Ga4NP2Sb (P3m1), (11-20) slab, thickness t = 5.7 Å | MACE-MPA-0 (machine-learned potential) | surface energy per unit area: 0.3 J/m²
VWTaC3 (P3m1), (11-20) slab, thickness t = 7.6 Å | SG4 (remark: doubtful: it includes the strain energy of another functional's geometry) | surface energy per unit area: 3.3 J/m²
RuH (Fm-3m), (110) surface, 9.8 Å film | PBEsol | surface energy per unit area: 2.7 J/m²
Y8Ti (I4/mmm), (100) slab, thickness t = 10.4 Å | PET-MAD-S 1.6 (machine-learned potential) | surface energy per unit area: 1.2 J/m²
CoPt (P4/nmm), (001) slab, thickness t = 14.4 Å | HSE12s (remark: doubtful: it includes the strain energy of another functional's geometry) | surface energy per unit area: 0.5 J/m²
SrCoNi2 (R-3m), (11-20) slab, thickness t = 4.0 Å | MACE-MPA-0 (machine-learned potential) | surface energy per unit area: 1.2 J/m²
Ag5Cu (P4/mmm), (110) slab, thickness t = 4.0 Å | r2SCAN | surface energy per unit area: 1.1 J/m²
Pb3SSe2 (C2/c), (010) slab, thickness t = 19.2 Å | SevenNet-l3i5 (machine-learned potential) | surface energy per unit area: 0.3 J/m²
ullmannite-type IrSbSe (P213), (001) surface, 6.2 Å film | PBEsol | surface energy per unit area: 1.2 J/m²
HfV2B6 (P6/mmm), (10-10) slab, thickness t = 4.6 Å | mBEEF (remark: doubtful: it includes the strain energy of another functional's geometry) | surface energy per unit area: 3.7 J/m²
TiPtPdAu (I-4m2), (100) slab, thickness t = 3.9 Å | HSE06 (remark: doubtful: it includes the strain energy of another functional's geometry) | surface energy per unit area: 1.7 J/m²
CaIrFeGe2 (I-4m2), (100) slab, thickness t = 6.1 Å | PET-OMat-S (machine-learned potential) | surface energy per unit area: 1.3 J/m²
BaTiF6 (R-3m), (11-20) slab, thickness t = 14.8 Å | vdW-DF-cx (remark: doubtful: it includes the strain energy of another functional's geometry) | surface energy per unit area: 0.4 J/m²
PtZn3 (I4/mmm), (100) slab, thickness t = 7.6 Å | CHGNet 0.3.0 (machine-learned potential) | surface energy per unit area: 0.4 J/m²
Rh2Pt3 (I4/mmm), (001) surface, 9.7 Å film | HSE06 (remark: doubtful: it includes the strain energy of another functional's geometry) | surface energy per unit area: 1.9 J/m²
Sr2ZnNBi (P21/m), (010) slab, thickness t = 8.4 Å | PET-MAD-S 1.6+D3(BJ) (machine-learned potential) | surface energy per unit area: 0.9 J/m²